Task: estimate the r²SCAN result for La on Mo's site in amorphous Mo2C (mean over sites) (remark: not checked against measurements; a learned potential made the glass; only 1 site gave a value; sites were chosen for an easy hop of the host's atom).
Answer: binding energy to a neighbouring Mo vacancy (positive if they attract) 1.27 eV, barrier to hop into a neighbouring Mo vacancy 0.15 eV and activation energy of the vacancy hop relative to Mo's own (barrier difference less binding) -1.88 eV